[rev-vdW-DF2] molybdenum film growth reaction MoF6(g) + 3 CH3CH2OH(g) → Mo(s) + 3 CH3CHO(g) + 6 HF(g) (remark: this method missed its lab check, putting depositions too far uphill): electronic reaction energy = 4.08 eV, reaction free energy with each gas at 1 bar (200 °C) = 0.15 eV, reaction free energy with each gas at 1 bar (300 °C) = -0.58 eV, reaction free energy with each gas at 1 bar (400 °C) = -1.31 eV
[optB88-vdW//rev-vdW-DF2] reaction Ru(MeCp)2(g) + 5 chd(g) → Ru(s) + 5 C6H6(g) + 6 C2H4(g), chd: 1,3-cyclohexadiene (remark: this method missed its lab check, putting depositions too far uphill): electronic reaction energy = -0.11 eV, reaction free energy with each gas at 1 bar (200 °C) = -4.18 eV, reaction free energy with each gas at 1 bar (300 °C) = -4.95 eV, reaction free energy with each gas at 1 bar (400 °C) = -5.71 eV
[rev-vdW-DF2] reaction Rh(acac)(CO)2(g) + 21/2 O3(g) → Rh(s) + 4 CO2(g) + 3 CO(g) + 21/2 O2(g) + 7/2 H2O(g), acac: acetylacetonate (remark: this method missed its lab check, putting depositions too far uphill): electronic reaction energy = -32.79 eV, reaction free energy with each gas at 1 bar (200 °C) = -39.39 eV, reaction free energy with each gas at 1 bar (300 °C) = -40.75 eV, reaction free energy with each gas at 1 bar (400 °C) = -42.08 eV